Relaxed structures from a DFT study of the aqueous oxidation of the Ge-Si bond of GeH(SiH3)2-SiH3 (a cluster model of SiGe) by peracetic acid with HF; 3 further explicit waters, its parts already together, one-step oxidation

They can include metastable forms and fragments. Learned potentials proposed many of the starting structures.

The reactants' complex (2 C, 1 F, 1 Ge, 21 H, 6 O and 3 Si atoms, singlet), relaxed in B3LYP-D4 in a continuum of water:
34
pbc="F F F"
Si -1.338 3.961 -0.431
Ge -0.254 1.921 -1.046
Si -0.067 1.764 -3.425
Si 1.922 1.819 -0.06
O -1.182 -2.516 1.069
O -1.676 -1.292 1.611
C -0.707 -0.442 2.022
C -1.309 0.772 2.657
O 0.481 -0.658 1.897
F 1.695 -2.267 -1.754
O 0.809 -4.462 1.763
O -0.989 -2.028 -1.48
O 2.141 -2.411 0.583
H -2.708 4.024 -1.005
H -0.561 5.122 -0.941
H -1.44 4.075 1.047
H -1.126 0.749 -0.545
H -1.408 1.807 -4.066
H 0.602 0.496 -3.817
H 0.739 2.901 -3.942
H 1.872 2.115 1.394
H 2.55 0.492 -0.27
H 2.775 2.848 -0.712
H -1.115 -2.316 0.071
H -1.118 0.717 3.74
H -0.799 1.662 2.262
H -2.389 0.838 2.479
H 1.907 -2.34 -0.724
H 0.008 -3.904 1.71
H 0.593 -5.259 1.253
H -0.026 -2.067 -1.679
H -1.235 -1.099 -1.613
H 1.799 -3.274 0.932
H 1.553 -1.749 1.019

The products' complex (2 C, 1 F, 1 Ge, 21 H, 6 O and 3 Si atoms, singlet), relaxed in B3LYP-D4 in a continuum of water:
34
pbc="F F F"
Si 2.514 1.68 0.145
Ge 2.23 -0.413 -0.989
Si 3.51 -2.246 -0.119
Si -0.492 -1.814 -1.75
O 0.469 -0.942 -0.725
O -2.33 0.827 -0.918
C -1.447 1.801 -0.831
C -0.865 2.218 -2.15
O -1.114 2.311 0.239
F -2.183 -2.263 2.082
O -0.076 -1.19 1.915
O -0.7 1.283 2.74
O -3.497 -0.04 1.247
H 1.892 2.792 -0.61
H 3.978 1.914 0.25
H 1.933 1.59 1.504
H 2.356 -0.287 -2.525
H 3.062 -3.51 -0.757
H 3.3 -2.335 1.348
H 4.953 -2.033 -0.398
H -1.718 -2.196 -1.016
H 0.223 -3.042 -2.187
H -0.835 -1.025 -2.957
H 0.134 -1.081 0.951
H -0.035 1.532 -2.386
H -1.608 2.138 -2.953
H -0.464 3.237 -2.084
H -3.455 0.579 1.992
H -1.216 -1.809 2.004
H -0.257 -0.268 2.255
H -1.521 1.248 3.255
H -0.959 1.668 1.869
H -2.706 0.541 -0.019
H -3.076 -0.867 1.578
